DFT results

- BN (P63/mmc), Pd migration by the interstitial mechanism, hexagonal, charge 0: HSE06 migration barrier (within the (0 0 1) plane) 0.04 eV
- GeO2 (P3121), C migration by the interstitial mechanism, α-quartz, charge 0: r2SCAN migration barrier (along [0 0 1]) 2.72 eV, upper bound on the migration barrier (in all three dimensions) 2.89 eV